First-principles data

| formula | case | method | remark | result |
|---|---|---|---|---|
| amorphous ternary oxide containing gallium and zinc in a mole ratio of 1 to 5 | metal with a share of the trapped electrons at an O vacancy holding one H (charge -1; with two electrons trapped on metals) | HSE06 on r²SCAN geometries | such values missed their lab check; a learned potential made the glass; some sites may ionize in a larger cell; most sites are probably less stable than at charge +1 | average magnitude of C_Q(⁷¹Ga) over 14 such Ga sites 24.2 MHz; lowest gallium-71 quadrupolar coupling magnitude C_Q across 14 sites where the atom is gallium 12.8 MHz; largest magnitude of the ⁷¹Ga quadrupole coupling constant C_Q over 14 sites where the metal is Ga 36.9 MHz; 1σ width of the distribution of ⁷¹Ga quadrupolar coupling magnitudes C_Q over 14 sites where that atom is gallium 6.4 MHz |
| amorphous In-Ga oxide (In:Ga = 1:2) | metal atom (of those within 4 Å) whose 1s level changes most at an O vacancy (charge +2) | LAK on r²SCAN geometries | such values missed their lab check; a learned potential made the glass; some sites include a lasting rearrangement of the glass | average magnitude of C_Q(⁷¹Ga) over 21 such Ga sites 28.5 MHz; lowest gallium-71 quadrupolar coupling magnitude C_Q across 21 sites where the atom is gallium 11.0 MHz; largest magnitude of the ⁷¹Ga quadrupole coupling constant C_Q over 21 sites where the metal is Ga 64.6 MHz; 1σ width of the distribution of ⁷¹Ga quadrupolar coupling magnitudes C_Q over 21 sites where that atom is gallium 15.8 MHz; average magnitude of ⁷¹Ga C_Q in GaO_3 environments (3 sites) 62.5 MHz; average magnitude of ⁷¹Ga C_Q in GaO_4 environments (16 sites) 23.7 MHz |
| amorphous In-Ga-Zn oxide (In:Ga:Zn = 3:2:1) | metal with a share of the trapped electrons at an O vacancy holding one H (charge -1; with two electrons trapped on metals) | r2SCAN meta-GGA | such values missed their lab check; a learned potential made the glass; most sites may ionize in a larger cell; some sites include a lasting rearrangement of the glass; most sites are probably less stable than at charge +1 | average magnitude of C_Q(⁷¹Ga) over 18 such Ga sites 23.2 MHz; lowest gallium-71 quadrupolar coupling magnitude C_Q across 18 sites where the atom is gallium 5.9 MHz; largest magnitude of the ⁷¹Ga quadrupole coupling constant C_Q over 18 sites where the metal is Ga 48.3 MHz; 1σ width of the distribution of ⁷¹Ga quadrupolar coupling magnitudes C_Q over 18 sites where that atom is gallium 11.7 MHz; average magnitude of ⁷¹Ga C_Q in GaO_3 environments (13 sites) 24.3 MHz; average magnitude of ⁷¹Ga C_Q in GaO_4 environments (3 sites) 11.2 MHz |